## hydroxylated bixbyite Y2O3(111) surface with 3.1 bridging OH groups per nm², S atom (in C2H5S; bonded to C, and to 2 Y of the surface) of reacted EtSH (split into C2H5S (on Y) and H (on O)), θ = 0.52 nm⁻²
PBEsol ΔSCF on r²SCAN+rVV10 geometries results
remark: its lab check passed, but had no case like this; other products may be lower
core-level S 2p3/2 binding energy (from the vacuum level of the adsorbate-free surface, calibrated to one measured line): 165.44 eV